Calculated properties

Crystal, Space group, System, Method, Valence band maximum below the vacuum level [eV]
BN (boron nitride), Fmm2, "2D sheet, 2 layers", LDA, 6.05